DFT results

DFT-LDA gives wurtzite AlN with Mg on 6.25% of the cation sites and Mo on 2.08% of the cation sites (stress-free, one quasi-random Al44Mg3MoN48 cell) (remark: the same calculation in r2SCAN+rVV10 missed its lab check) an electromechanical coupling coefficient k_t² of 10.1 %. ωB97M-V//ωB97X-D3(BJ) gives gaseous TaO (name: tantalum monoxide) (remark: not checked against measurements) a vertical IE of 8.11 eV and an adiabatic ionisation potential (AIP) of 8.08 eV. spin-polarized r2SCAN+rVV10 on geometries relaxed without spin predicts that the short-circuited VN/o-Hf0.5Zr0.5O2/VN heterostructure (polar Pca2_1 phase, N-terminated electrodes, all layers (111)-oriented) (6 cation planes thick, ordered alloy, rock-salt VN strained to fit the film, abrupt single-domain model, polarization counted from cubic fluorite) (remark: the same calculation in r2SCAN+rVV10 missed its lab check; the electrode is strained by up to 6.9%; an electrode reconstructed; includes any change in the interface's bonding) has a change in electron Schottky barrier height on polarization reversal (P away from minus toward the electrode) of 0.16 eV. PBEsol on r2SCAN geometries predicts that Al migration by the vacancy mechanism in TiN (Fm-3m) (on N's site, paired with a vacancy of N) (remark: the same calculation in r2SCAN missed its lab check) has a Q at fixed vacancy concentration of 2.00 eV. rev-vdW-DF2//r2SCAN+rVV10 predicts that the reaction O-Mo(NtBu)2(NMe2)* + H2O → O-Mo(NtBu)(NHtBu)(NMe2)(OH)* (addition across a double bond; following O-H* + Mo(NtBu)2(NMe2)2 → O-Mo(NtBu)2(NMe2)* + HNMe2; the grafted Mo is bonded to one O of the surface) on alpha-cristobalite SiO2 (101) surface, single silanol coverage 4.9 /nm² (1.63 nm² cell) (remark: not checked against measurements) has an activation energy with respect to the adsorbed reactant of 0.93 eV, a TS energy vs. separated reactants of 0.76 eV, a reverse reaction barrier of 0.70 eV and an energetic span of the reaction path (largest rise from any state to a later one) of 0.93 eV. optB88-vdW//r2SCAN+rVV10 predicts that the reaction O-[C3H9Si]* + MoO2Cl2 → O-MoOCl2(O[C3H9Si])* at a full inhibitor layer of (dimethylamino)trimethylsilane (bound by SiMe3(NMe2) + H* → SiC3H9* + C2H7N; 2.7 per nm²), less one molecule per cell, on amorphous WO3 with 4.1 OH per nm² (a model of tungsten's native oxide) (1.46 nm² cell) (remark: not checked against measurements; one patch of a glass that a learned potential made) has an apparent activation energy relative to the separated reactants of 0.62 eV, an energy barrier with respect to the adsorbed state of 1.44 eV and a reaction energy to the adsorbed products, relative to the separated reactants of -0.84 eV. ωB97M-V//ωB97X-D3(BJ) gives gaseous Ir(CO)4⁻ (anion of: tetracarbonyliridium) a ground-state multiplicity of 1. a collision-limit estimate on ωB97M(2)//PBE0-D3(BJ) predicts that the gas-phase reaction SiH3(OtBu) → SiH3 + OtBu (remark: not checked against measurements) has an upper-limit estimate of log10(k∞ / s⁻¹) at T = 200 °C of -33.0, an upper-limit estimate of log10(k∞ / s⁻¹) at T = 300 °C of -24.0 and an upper-limit estimate of log10(k∞ / s⁻¹) at T = 400 °C of -17.6.